Computed values

r²SCAN+rVV10 gives the (101) facet of Ga₄GeAs₂Te (I4̄2m, tetragonal) an E_surf of 0.9 J m-2.
DFT (r2SCAN) gives the (211) facet of chalcopyrite silver gallium selenide (I4̄2d, tetragonal) an E_surf of 0.5 J m-2.
r²SCAN+rVV10 gives the (001) facet of hafnium tin sulfide (HfSnS₃) (Pnma, orthorhombic) an E_surf of 0.2 J m-2.
DFT (r2SCAN) gives the (110) facet of scandium vanadium copper germanide (Sc₄V₂₃CuGe₂₄) (C2, monoclinic) an E_surf of 1.8 J m-2.
r²SCAN+rVV10 gives the (101̄1) facet of T2-MgAl₂C₂ (P3̄m1, trigonal) an E_surf of 1.8 J m-2.
r²SCAN+rVV10 predicts that the (31-1) surface of U2C2Se (C2/c) has an E_surf of 1.2 J m-2.
DFT (r2SCAN) predicts that the (11̄1) facet of In₂₄Al₇BN₃₂ (P1, triclinic) has an E_surf of 1.4 J m-2.
r²SCAN+rVV10 predicts that the (213̄0) facet of potassium hexacyanoplatinate(IV) (P3̄1m, trigonal) (remark: perhaps lowered by a distortion) has an E_surf of 0.3 J m-2.